Calculated properties

Compound  Space group  System  Functional  Remark  Result
wurtzite gallium nitride  P63mc, hexagonal  substitutional P impurity at the N site neighboring a substitutional Mn impurity at the Ga site (P_N–Mn_Ga), charge 0, spin 2, about C3v symmetry, nucleus: Mn with 3 N at 1.99 Å and 1 P at 2.24 Å, part of the defect and with the most spin  HSE06  not checked against measurements  quadrupole coupling eQVzz/h of ⁵⁵Mn 132 MHz; field-gradient asymmetry η 0.00
(110)-oriented CuCl surface  -  reaction Cu* + Cl* + H(Me2amd)(g) → Cu(Me2amd)* + HCl(g) (Me2amd = N,N'-dimethylacetamidinate) at a top Cu atom (originally bonded to 3 Cl), 1.60 nm² cell  r²SCAN+rVV10  not checked against measurements; the whole slab distorted, so it may not be the real surface  reaction energy of the ligand's uptake -0.11 eV
HCOOH(a) → HCO(a) + OH(a) on Mo(110) precovered with 1.8 × 10¹⁴ CH2CHCHCH2/cm²  -  1.12 nm² cell  harmonic transition-state theory on r²SCAN+rVV10//rev-vdW-DF2  the same calculation in rev-vdW-DF2 missed its lab check on clean surfaces' barriers; the layer has a lower arrangement that the search missed  log10 of the forward rate constant in s⁻¹ (200 °C) 11.3; log10 of the forward rate constant in s⁻¹ (300 °C) 11.7; log10 of the forward rate constant in s⁻¹ (400 °C) 12.0; log10 of the backward rate constant in s⁻¹ (300 °C, per site at unit coverages) -4.0
cleavage of CH2N* into HCN* + H* on a D0₂₃ ZrAl3(110) slab terminated by Al  -  -  harmonic transition-state theory on rev-vdW-DF2  this method missed its lab check on barriers  log10 of the forward rate constant in s⁻¹ (200 °C) 1.4; log10 of the forward rate constant in s⁻¹ (300 °C) 3.4; log10 of the forward rate constant in s⁻¹ (400 °C) 4.8; log10 of the backward rate constant in s⁻¹ (300 °C, per site at unit coverages) 7.8
perovskite CaTiO3 with 1 W for Ti and 1 Ca vacancy in 8 formula units  -  lowest arrangement found, stress-free, space group P1  HSE06 on r²SCAN+rVV10 geometries  not checked against measurements  calculated band gap 3.52 eV
cubic AlSc  Pm-3m, cubic  substitutional In impurity at the Sc site (In_Sc), rich limits set by the pure elements or spontaneous vacancies, ignoring other compounds  optB86b-vdW on r²SCAN geometries  not checked against measurements  solution energy (Sc-rich, In from bulk In) 1.33 eV; solution energy (Al-rich, In from bulk In) 0.37 eV
rock-salt magnesium oxide  -  substitutional Na impurity at the Mg site neighboring a substitutional B impurity at the Mg site (Na_Mg–B_Mg), charge -1, spin 1/2, about Cs symmetry, nucleus: Mg with 6 O at 2.05 to 2.13 Å and 1 B at 2.53 Å, 2.53 Å from the atom with the most spin, mean of 2 alike  DD-PBE0 on HSE06 geometries  the isotropic part lacks core polarization  isotropic ²⁵Mg hyperfine coupling a -3.59 MHz; axial ²⁵Mg hyperfine coupling b (A∥ = a + 2b) -0.14 MHz
SiH4 adsorbed on Si-terminated PtSi(011) (axes b < a < c) with 10.1 F per nm² adsorbed beforehand  -  1.58 nm² cell  rev-vdW-DF2  the surface itself rearranges; the layer rearranges into a lower form than its reference; an adsorbed state may be short-lived; it may split as it lands; the layer has a lower arrangement that the search missed; may include a further rebuilding of the surface  net Bader charge on the adsorbate 0.02 e; work function change on adsorption 0.02 eV; highest harmonic wavenumber of the adsorbate 2191 cm-1
amorphous Al2O3 on amorphous In3GaZn2O8  -  O atom (bonded to 2 Ga at 1.81 to 1.91 Å and 1 Zn at 1.94 Å; 2.7 Å from the defect's centre; 2.3 Å into the amorphous In3GaZn2O8 from the interface) at an O vacancy with added NH (charge +3; spin moment 1 μB; 1.0 Å into the amorphous In3GaZn2O8 from the interface) in a stack  HSE06 ΔSCF  atoms' shifts narrowly missed their lab check; one small model of the interface; the mean of any spin-split line; includes a wider rearrangement of the stack; atoms move off their sites  core-level O 1s binding-energy shift (relative to the mean line inside the amorphous In3GaZn2O8 without the defect) 0.80 eV
amorphous indium gallium oxide with an atomic In:Ga ratio of 2:1  -  O atom (neighbours In at 2.07 Å (which has 6 O), In at 2.09 Å (6 O), In at 2.13 Å (6 O)), defect-free, quenched sample 7, 1 eV broadening, energy scale calibrated to ZnO's measured peak  LAK with a full core hole on r²SCAN geometries  such values missed their lab check; a learned potential made the glass  onset of the O K-edge absorption (where the cross-section reaches 0.25 Mb) 531.51 eV; centroid of the O K-edge absorption (over 528 to 548 eV) 538.56 eV; peak energy of the O K-edge absorption (1st of 2 peaks) 533.3 eV; peak energy of the O K-edge absorption (2nd of 2 peaks) 545.9 eV
bare p(2×2) buckled-dimer (100) surface of silicon modified by adding 1.7 hydrogen atoms per square nanometer  -  recoil ejection of H from the surface, kick along the outward normal to the H atom, which has 1 H-Si bond to the surface and is outermost, 1.18 nm² cell at 0 K  r2SCAN  Bader's method divides the host's own bonds unreliably  mean Bader charge of the Si bonded to it (before the kick) 0.59 e
4H-silicon carbide  -  substitutional B impurity at the C site neighboring a substitutional As impurity at the Si site (B_C–As_Si), on the quasi-cubic site of C and the quasi-cubic site of Si, net spin 1 μB at charge +1 and 0 μB at charge 0  r2SCAN  one charge would lose its carrier to a band; such energies were too low in their lab check  vertical emission energy if radiative (electron capture at charge +1) 2.51 eV; vertical photoionization energy (hole release from charge +1) 0.09 eV
reaction Cu(dmap)2* → Cu(dmap)* + dmap* on Al-terminated θ-CuAl2(001) precovered with 5.5 C2H5 per nm²  -  1.83 nm² cell, dmap: 1-dimethylamino-2-propoxide  harmonic transition-state theory on RPBE//rev-vdW-DF2  the surface itself rearranges; the layer rearranges into a higher form than its reference, and a lower one may exist; an adsorbed state may be short-lived; it may split as it lands; may be too fast, as any rise to the separated fragments isn't counted; the reactant is unbound in this method, so this means little  log10 of the forward rate constant in s⁻¹ (200 °C) 6.5; log10 of the forward rate constant in s⁻¹ (300 °C) 7.5; log10 of the forward rate constant in s⁻¹ (400 °C) 8.2
adsorbate-free amorphous Al2O3  -  etch step PF3(g) → F (on 1 Al) + PF2 (on 1 O) (PF3 breaking its P-F bond), 1.11 nm² cell  rev-vdW-DF2//r²SCAN+rVV10  not checked against measurements; one patch of a glass that a learned potential made  adsorption energy before reaction (negative if bound) -0.71 eV; reaction energy (from the separated reactants to the product) -2.03 eV
SiH2Cl adsorbed on silicon-terminated TaSi2(10-12) after deposition of 11.8 at./nm² of silicon  -  1.53 nm² cell  rev-vdW-DF2  -  shortest bond from adsorbate Si to surface Si 2.34 Å; Si-H bond length within the adsorbate 1.49 Å; Si-Cl bond length within the adsorbate 2.08 Å
zinc-blende ZnSe  -  H in an interstitial position neighboring a Se vacancy (H_i–V_Se), in its lowest form at each charge  HSE06  not checked against measurements  transition level above valence band (+1/-1) 2.09 eV; pressure coefficient of the transition level's height above the valence band (+1/-1) -58 meV/GPa; pressure coefficient of the transition level's depth below the conduction band (+1/-1) 131 meV/GPa
α-quartz SiO2  P3221  C on O's site next to interstitial Li, net spin 1 μB at charge +2 and 2 μB at charge +1, in a metastable form at charge +1  DD-r²SCAN  one charge is never the lowest (negative U); the pair isn't bound at some charges  mass-weighted displacement ΔQ between the charge states (+2/+1) 9.53 amu^½ Å; largest displacement of an atom between the charge states (+2/+1) 1.07 Å
amorphous indium gallium oxide with an atomic In:Ga ratio of 3:1  -  O atom (bonded to 4 In; 3.66 Å from the defect) at an O vacancy holding two H (charge +2; as one H on metal and a hydroxyl; the missing O was bonded to 4 In; nearest metals In at 2.2 Å, In at 2.2 Å, In at 2.2 Å, In at 2.7 Å and In at 3.8 Å)  r2SCAN  such values missed their lab check; a learned potential made the glass; the sign means little, as η is near 1  quadrupole coupling C_Q of ¹⁷O 1.66 MHz; field-gradient asymmetry η 0.95
clean (-111)-oriented monoclinic ZrO2 surface  -  C atom (bonded to O and 2 C, and to O of the surface) of intact adsorbed acetone, coverage 0.75 per nm²  HSE06 ΔSCF on r²SCAN+rVV10 geometries  its lab check passed, but had no case like this; a bond of the surface opens  core-level C 1s binding energy (from the vacuum level of the adsorbate-free surface, calibrated to one measured line) 292.67 eV
zinc-blende GaAs  F-43m  Be on Ga's site next to N on As's site, charge -1, atom: Ga with 1 N at 2.06 Å and 3 As at 2.51 to 2.53 Å, 2.1 Å from the defect  r²SCAN ΔSCF  such values missed their lab check, which had only other elements; one k-point can split like atoms by about 0.3 eV  core-level Ga 2p binding-energy shift (relative to the perfect crystal) 0.08 eV; initial-state part of the Ga 2p shift (relative to the perfect crystal) -0.06 eV; final-state (screening) part of the Ga 2p shift (relative to the perfect crystal) 0.14 eV
pristine cobalt (0001) substrate  -  Mo atom (bonded to 8 C, and to 4 Co of the surface) of intact adsorbed Mo(C6H6)2, coverage 1.19 per nm²  RPBE ΔSCF on r²SCAN+rVV10 geometries  not checked against measurements; partly dissociated, with a bond stretched by over 18%; about the mean of a spin-split line; less sure for a transition metal in a compound  core-level Mo 3d5/2 binding-energy shift (relative to Mo bonded to 12 C in gaseous Mo(C6H6)2, after adding the adsorbate-free surface's work function) 0.10 eV
zinc-blende GaP  F-43m  O on P's site next to interstitial H, charge +1, spin 1/2, about Cs symmetry, nucleus: P with 4 Ga at 2.34 to 2.36 Å, 2.34 Å from the atom with the most spin  HSE06  this charge is never the stable one; the isotropic part lacks core polarization  isotropic ³¹P hyperfine coupling a 44.5 MHz; axial ³¹P hyperfine coupling b (A∥ = a + 2b) 12.6 MHz
the reactant complex of the gas-phase protolysis ScCl2I + HI → ScClI2 + HCl  -  singlet  ωB97X-D3(BJ)  -  Sc-Cl distance (bond that the reaction breaks) 2.27 Å; Sc-Cl Mayer bond order (bond that the reaction breaks) 1.09; H-I distance (bond that the reaction breaks) 1.62 Å; H-I Mayer bond order (bond that the reaction breaks) 0.96; Sc-I distance (bond that the reaction forms) 2.88 Å; Sc-I Mayer bond order (bond that the reaction forms) 0.46
pristine NiO(100) surface  -  reaction NiCl2(PMe3)* + 2 H* (on O) → Ni vacancy holding 2 H + NiCl2(PMe3)(g) at a top Ni atom (originally bonded to 5 O), 1.38 nm² cell  rev-vdW-DF2//r²SCAN+rVV10  not checked against measurements; a structure isn't fully relaxed; another spin state is close in energy  desorption energy of the etch product 2.21 eV
vapor-phase ligand metathesis of WO2Cl2 with AlH(CH3)2 giving WH(O)2Cl and Al(CH3)2Cl  -  -  transition-state theory with Eckart tunneling on r²SCAN-D4//ωB97X-D3(BJ)  not checked against measurements; in ωB97M-V at 300 °C it's limited by collisions, so only an upper bound; overstated, as the saddle lies below the reactants  log10 of the rate constant in cm³ molecule⁻¹ s⁻¹ (100 °C, high-pressure limit) -9.5; log10 of the rate constant in cm³ molecule⁻¹ s⁻¹ (200 °C, high-pressure limit) -9.5; log10 of the rate constant in cm³ molecule⁻¹ s⁻¹ (300 °C, high-pressure limit) -9.6; log10 of the rate constant in cm³ molecule⁻¹ s⁻¹ (400 °C, high-pressure limit) -10.1
pristine (111) facet of Al  -  ordered monolayer of the carboxylic acid C9H18O2 (R-COOH → RCOO* + ½ H2, R = octyl), 4.15 molecules per nm², 2 per cell  r²SCAN+rVV10 on rev-vdW-DF2 geometries  not checked against measurements  work function of the uncoated surface 4.15 eV
an extra Bi atom in amorphous TiN  -  relaxed from the largest voids, mean over sites  r2SCAN  this method missed its lab check; a learned potential made the glass; other atoms move most in some hops; single hops understate the barrier to diffusion  barrier of the easiest single hop 2.29 eV; solution energy at the easiest hop's saddle (against bulk Bi) 4.53 eV
hexagonal vanadium disilicide  P6222, hexagonal  interstitial O diffusion  PBEsol on rescaled r²SCAN geometries  not checked against measurements; a lower path may have been missed; by separate channels that join only at a higher energy  migration barrier for diffusion within the (001) plane (without zero-point energy) 0.30 eV; migration barrier for diffusion within the (001) plane (with zero-point energy from r2SCAN) 0.27 eV
a free-standing (001) film of 6 cation layers cut from β (C2/m) Ga2O3  -  indexed on a 12.2 × 3.0 × 5.8 Å cell, at -2% biaxial strain, bare  r²SCAN+rVV10  not checked against measurements  surface stress along the cell's 2.98 Å edge (positive if tensile) 0.94 N/m; surface stress perpendicular to the cell's 2.98 Å edge (positive if tensile) 2.86 N/m
Hf0.5Zr0.5O2 in space group Pca2₁ (No. 29)  -  (011) film at 0% biaxial strain, one quasi-random Hf16Zr16O64 cell, uniform polarization reversal through the tetragonal structure  r2SCAN  the same calculation in r2SCAN+rVV10 missed its lab check; real films switch at far lower fields  intrinsic coercive field from the path's steepest slope (forward) 14.1 MV/cm; intrinsic coercive field from the path's steepest slope (backward) 14.0 MV/cm
amorphous In-Ga-Zn-O (In:Ga:Zn = 1:3:6)  -  O atom (bonded to 2 In and 2 Zn; 2.92 Å from the defect) at an O vacancy holding two H (charge +2; as one H on metal and a hydroxyl; the missing O was bonded to 3 In and 1 Zn; nearest metals In at 2.2 Å, In at 2.4 Å, Zn at 2.5 Å, In at 3.1 Å and In at 3.2 Å)  r2SCAN  such values missed their lab check; a learned potential made the glass  quadrupole coupling C_Q of ¹⁷O -2.64 MHz; field-gradient asymmetry η 0.26
tetragonal STO  -  substitutional Ni impurity at the Ti site (Ni_Ti), net spin 1 μB at charge -1 and 2 μB at charge -2  HISS  one charge is never the lowest (negative U); a lower electronic state was found; depends on the cell's size; may include a distortion of the host itself; such values missed their lab check  emission width at 0 K (electron capture at charge -1) 0.62 eV